Computed values

[r2SCAN+rVV10 with HSE06 band edges] SnSe2 on PdS2 (remark: this method failed a lab check: barrier for holes): hole barrier from the lower sheet into the upper = 0.268 eV
[r2SCAN+rVV10 with HSE06 band edges] MoTe2 on MoS2 (remark: this method failed a lab check: barrier for holes): hole barrier from the lower sheet into the upper = -1.09 eV